{"compound": "uncovered (110) face of tungsten", "system": "surface W atom (bonded to 10 W, and to S of the adsorbate; 0.1 Å above the adsorbate-free surface's top heavy atom; one of 2 alike) beside the adsorbed product of the step EtSH → SEt* + H* (EtSH dissociates at a bond to H), adsorption density 0.88 nm⁻²", "method": "r²SCAN on r²SCAN+rVV10 geometries", "remark": "the product may have lower forms", "Bader atomic charge q(W) in the electronic ground state [e]": 0.18, "final-state partial charge on W from Bader analysis, including the charge of the core hole [e]": -0.41}